Q: What does LDA give for a (101) film of VCu2 (about 10 Å thick ({331} on the underlying cubic axes))?
A: The near-Fermi-level density of states (DOS, window half-width ≈ 0.2 eV) is 0.954 states/eV per atom.

Q: What does HSE06 give for the (010) facet of Au4CuGa (Cmmm, no. 65) (film 16.3 angstroms in thickness)?
A: The near-Fermi-level density of states (DOS, window half-width ≈ 0.2 eV) is 0.225 states/eV per atom.

Q: What does HISS give for MoCu4 (I4/mmm, no. 139)?
A: The near-Fermi-level density of states (DOS, window half-width ≈ 0.2 eV) is 0.292 states/eV per atom.

Task: estimate the r2SCAN+D3(BJ) result for Mg2Pd3Sb (P-3m1, no. 164).
Answer: near-Fermi-level density of states (DOS, window half-width ≈ 0.2 eV) 0.332 states/eV per atom

Task: estimate the HISS result for MnNi2Zn (Fm-3m).
Answer: near-Fermi-level density of states (DOS, window half-width ≈ 0.2 eV) 0.175 states/eV per atom, spin polarization P close to the Fermi level 26.39 % and maximum atom-resolved spin moment 4.098 μB

Task: estimate the r2SCAN result for Ti4AuIn3 (P4/mmm, no. 123).
Answer: near-Fermi-level density of states (DOS, window half-width ≈ 0.2 eV) 0.802 states/eV per atom

Task: estimate the BEEF-vdW result for CuBi (Pmma, no. 51).
Answer: near-Fermi-level density of states (DOS, window half-width ≈ 0.2 eV) 0.326 states/eV per atom

Task: estimate the PBEsol result for the (010) facet of TiNiAl6 (C2/m, no. 12) (film 9.8 angstroms in thickness).
Answer: near-Fermi-level density of states (DOS, window half-width ≈ 0.2 eV) 0.599 states/eV per atom

Task: estimate the BEEF-vdW result for the (100) facet of LaCuIrGe2 (I-4m2, no. 119) (film 6.3 angstroms in thickness).
Answer: near-Fermi-level density of states (DOS, window half-width ≈ 0.2 eV) 0.540 states/eV per atom

Task: estimate the MVS result for the (001) surface of YNi4P2 (P42/mnm) (3.6 Å film).
Answer: near-Fermi-level density of states (DOS, window half-width ≈ 0.2 eV) 0.871 states/eV per atom

Task: estimate the LDA result for a sheet of Ge2Te3 (P-31m) (4 layers).
Answer: near-Fermi-level density of states (DOS, window half-width ≈ 0.2 eV) 0.407 states/eV per atom

Q: What does LDA give for the (10-10) facet of Zn2Al3 (P-3m1, no. 164) (film 9.7 angstroms in thickness) (remark: doubtful)?
A: The near-Fermi-level density of states (DOS, window half-width ≈ 0.2 eV) is 0.369 states/eV per atom.

Q: What does HSE06 give for the (100) facet of TiWO3 (C2/m, no. 12) (film 10.4 angstroms in thickness)?
A: The near-Fermi-level density of states (DOS, window half-width ≈ 0.2 eV) is 0.236 states/eV per atom.

Q: What does HSE06 give for the (001) facet of Ti2WCu4Al (P21/m, no. 11) (film 11.3 angstroms in thickness)?
A: The near-Fermi-level density of states (DOS, window half-width ≈ 0.2 eV) is 0.478 states/eV per atom.

Task: estimate the HISS result for the (100) facet of Y8ZnAl2 (C2/m, no. 12) (film 8.8 angstroms in thickness).
Answer: near-Fermi-level density of states (DOS, window half-width ≈ 0.2 eV) 0.506 states/eV per atom

Q: What does LDA give for NbSn2S6 (P-31m)?
A: The near-Fermi-level density of states (DOS, window half-width ≈ 0.2 eV) is 0.238 states/eV per atom.

Task: estimate the HISS+SOC result for the (010) surface of La2AlSi (Pmc21) (12.1 Å film).
Answer: near-Fermi-level density of states (DOS, window half-width ≈ 0.2 eV) 0.823 states/eV per atom

Task: estimate the PBEsol result for the (110) facet of Hf2Mo2C3 (C2/m, no. 12) (film 9.0 angstroms in thickness).
Answer: near-Fermi-level density of states (DOS, window half-width ≈ 0.2 eV) 0.502 states/eV per atom

Q: What does PBEsol give for the (110) facet of La4Sc (I4/mmm, no. 139) (film 7.7 angstroms in thickness)?
A: The near-Fermi-level density of states (DOS, window half-width ≈ 0.2 eV) is 1.772 states/eV per atom.

Q: What does r2SCAN give for the (100) facet of AgPSe (Pnma, no. 62) (film 18.4 angstroms in thickness)?
A: The near-Fermi-level density of states (DOS, window half-width ≈ 0.2 eV) is 0.134 states/eV per atom.

Q: What does optB88-vdW give for PdCo2Ge2 (P4/mbm, no. 127)?
A: The near-Fermi-level density of states (DOS, window half-width ≈ 0.2 eV) is 0.573 states/eV per atom.

Q: What does r2SCAN give for V2WCr3 (Cmmm)?
A: The near-Fermi-level density of states (DOS, window half-width ≈ 0.2 eV) is 0.582 states/eV per atom.

Task: estimate the PBEsol result for the (001) facet of MnSbTe (P21/c, no. 14) (film 8.9 angstroms in thickness) (remark: doubtful).
Answer: near-Fermi-level density of states (DOS, window half-width ≈ 0.2 eV) 0.528 states/eV per atom, spin polarization P close to the Fermi level 4.04 % and maximum atom-resolved spin moment 3.155 μB

Task: estimate the HSEsol+SOC result for HfRhPtIn (I-4m2, no. 119).
Answer: near-Fermi-level density of states (DOS, window half-width ≈ 0.2 eV) 0.139 states/eV per atom